Task: estimate the DFT-r2SCAN result for an Ag-on-Lu substitution (Ag(Lu)) in scheelite-type lutetium vanadate (1/8 substitution).
Answer: ΔE_sub 11.99 eV